{"formula": "ZnRh2Se4", "sg": "No. 227", "xc": "r2SCAN+SOC", "valence spin splitting [meV]": 0.00, "valence spin splitting coefficient α [eV Å]": 0.00, "conduction spin splitting [meV]": 0.00, "conduction spin splitting coefficient α [eV Å]": 0.00}
{"formula": "SrLa4Si3O13", "sg": "No. 173", "xc": "r2SCAN+SOC", "valence spin splitting [meV]": 0.00, "conduction spin splitting [meV]": 0.00}
{"formula": "Ag3PS3", "sg": "No. 14", "xc": "r2SCAN+SOC", "valence spin splitting [meV]": 0.00, "valence spin splitting coefficient α [eV Å]": 0.00, "conduction spin splitting [meV]": 0.00, "conduction spin splitting coefficient α [eV Å]": 0.00}
{"formula": "In10SnS14", "sg": "No. 6", "xc": "r2SCAN+SOC", "valence spin splitting [meV]": 0.00, "valence spin splitting coefficient α [eV Å]": 0.06, "conduction spin splitting [meV]": 0.00}
{"formula": "LiSr3AuO6", "sg": "No. 167", "xc": "r2SCAN+SOC", "valence spin splitting [meV]": 0.00, "valence spin splitting coefficient α [eV Å]": 0.00, "conduction spin splitting [meV]": 0.00, "conduction spin splitting coefficient α [eV Å]": 0.00}
{"formula": "SrYInCl6", "sg": "P-31c", "xc": "r2SCAN+SOC", "valence spin splitting [meV]": 0.00, "valence spin splitting coefficient α [eV Å]": 0.00, "conduction spin splitting [meV]": 0.00, "conduction spin splitting coefficient α [eV Å]": 0.00}
{"formula": "Ce4ThO10", "sg": "No. 87", "xc": "r2SCAN+SOC", "valence spin splitting [meV]": 0.00, "valence spin splitting coefficient α [eV Å]": 0.00, "conduction spin splitting [meV]": 0.00, "conduction spin splitting coefficient α [eV Å]": 0.00}
{"formula": "RbHg2F5", "sg": "Cmcm", "xc": "r2SCAN+SOC", "valence spin splitting [meV]": 0.00, "valence spin splitting coefficient α [eV Å]": 0.00, "conduction spin splitting [meV]": 0.00, "conduction spin splitting coefficient α [eV Å]": 0.00}
{"formula": "SrPtO3", "sg": "No. 186", "xc": "r2SCAN+SOC", "valence spin splitting [meV]": 0.00, "conduction spin splitting [meV]": 0.00}
{"formula": "GeTe", "sg": "Pmmn", "xc": "r2SCAN+SOC", "valence spin splitting [meV]": 0.00, "valence spin splitting coefficient α [eV Å]": 0.00, "conduction spin splitting [meV]": 0.00, "conduction spin splitting coefficient α [eV Å]": 0.00}
{"formula": "CaTiGe2O7", "sg": "No. 5", "xc": "r2SCAN+SOC", "valence spin splitting [meV]": 0.00, "conduction spin splitting [meV]": 20}
{"formula": "C17H15NO", "sg": "No. 2", "xc": "r2SCAN+SOC", "valence spin splitting [meV]": 0.00, "valence spin splitting coefficient α [eV Å]": 0.00, "conduction spin splitting [meV]": 0.00, "conduction spin splitting coefficient α [eV Å]": 0.00}
{"formula": "gamma-Sb2O3", "xc": "r2SCAN+SOC", "valence spin splitting [meV]": 25, "conduction spin splitting [meV]": 0.00, "conduction spin splitting coefficient α [eV Å]": 0.09}
{"formula": "C24H32O5", "sg": "No. 1", "xc": "r2SCAN+SOC", "valence spin splitting [meV]": 0.00, "conduction spin splitting [meV]": 0.00}
{"formula": "RaCdF4", "sg": "No. 36", "xc": "r2SCAN+SOC", "valence spin splitting [meV]": 1, "valence spin splitting coefficient α [eV Å]": 0.06, "conduction spin splitting [meV]": 0.00}
{"formula": "CaSn3(P2O7)2", "sg": "No. 14", "xc": "r2SCAN+SOC", "valence spin splitting [meV]": 0.00, "valence spin splitting coefficient α [eV Å]": 0.00, "conduction spin splitting [meV]": 0.00, "conduction spin splitting coefficient α [eV Å]": 0.00}